With GGA-PBEsol, we obtain for hexagonal TiNbSnC [P63mc, #186] a mean density of states in a window of roughly ±0.2 eV centred on EF of 0.545 states/eV per atom, a Hill-averaged shear modulus GH of 90.43 GPa, a Hill Young's modulus EH of 229.8 GPa, a single-crystal elastic constant C11 of 266.8 GPa, a single-crystal elastic constant C12 of 116.8 GPa and a single-crystal elastic constant C13 of 111.0 GPa.